AlGaSc2 [No. 225] by LDA (remark: without LO-TO splitting) -> top optical phonon 292 cm⁻¹
ZnCdSe2 [Cm] by r²SCAN+SOC -> volume 26 Å³ per atom
AlKO8Se2 [No. 12] by r2SCAN (remark: without LO-TO splitting) -> top optical phonon 985 cm⁻¹
MgMn2Sc3 [No. 123] by PET-OMat-S (machine-learned potential) -> volume 19 Å³ per atom
Au2NbV [No. 123], ε_biax = -1.5% in the (110) plane by PBEsol -> density of states within about 0.2 eV of the Fermi level 1.089 states/eV per atom, mean Fermi velocity 3.427 10⁵ m/s, energy relative to the unstrained cell 6.461 meV/atom, mean in-plane stress, positive in tension -4.063 GPa
Mg5Zr3 [I4/mmm] by PET-OMAD-S (machine-learned potential) -> volume 21 Å³ per atom
La2O6SnSr [No. 146] by LDA -> energy of formation -3.2 eV per atom
CaSe5Ti2 [No. 5] by vdW-DF3-opt1 -> density of states within about 0.4 eV of the Fermi level 0.240 states/eV per atom